Calculated properties

When intermetallic YZn2Al3 (P6/mmm, No. 191) is calculated with LDA, the E_f is -0.27 eV atom⁻¹. When the scandium gallium nitride Sc7GaN8 (P4/mmm, No. 123) is calculated with GGA-PBEsol, the E_f is -1.81 eV atom⁻¹. When PbCd4TeSe4 (Cm, No. 8) is calculated with r²SCAN, the E_f is -0.64 eV atom⁻¹. When intermetallic CaMg3 (Fm-3m, No. 225) is calculated with LDA, the E_f is -0.07 eV atom⁻¹. When MgPb3S3Se (R3m, No. 160) is calculated with HSE, the E_f is -0.77 eV atom⁻¹. We ran SCAN+rVV10 on the indium aluminum gallium selenide In2AlGaSe4 (I-42m, No. 121) and found that its E_f is -0.69 eV atom⁻¹. When B4NP3 (P3m1) is calculated with r2SCAN+rVV10, the E_f is -0.32 eV atom⁻¹. We ran GGA-PBEsol on the tin germanide Sn3Ge (C2/m, No. 12) and found that its E_f is 0.06 eV atom⁻¹. When intermetallic W4Ru (I4/mmm, No. 139) is calculated with HSE (remark: doubtful: it includes the strain energy of another functional's geometry), the E_f is 0.20 eV atom⁻¹. We ran r²SCAN on the cadmium tin arsenide CdSn2As2 (R-3m, No. 166) and found that its E_f is -0.09 eV atom⁻¹. When AlGa3N3As (Cm, No. 8) is calculated with MS-B86bl (remark: doubtful: it includes the strain energy of another functional's geometry), the E_f is -0.25 eV atom⁻¹. When intermetallic HfGaAl (Imma, No. 74) is calculated with HSE, the E_f is -0.48 eV atom⁻¹.